Simulation summary

indium gallium aluminum nitride (In₂GaAl₃N₆) (#8) (-0.8% uniaxial strain along [010]) was studied in DFT-PBEsol, where its volume equals 12.1 Å^3/atom. HgGeSeTe (#123) was studied in DFT-PBEsol, where its volume equals 24.6 Å^3/atom.